Computed values

monoclinic BaSn₃O₄ (P2₁/c, no. 14) / r2SCAN+rVV10 / calculated density: 5.58 g/cm^3 / decomposition energy ΔE_d (compound minus competing phases): 176 meV per atom / cohesion energy: 4.79 eV atom⁻¹
cubic Fe₃Ni (Fm3̄m, no. 225) / r2SCAN meta-GGA / calculated density: 8.12 g/cm^3 / decomposition energy ΔE_d (compound minus competing phases): 27 meV per atom / cohesion energy: 4.70 eV atom⁻¹ / total density of states (TDOS) at E_F: 0.69 per eV per atom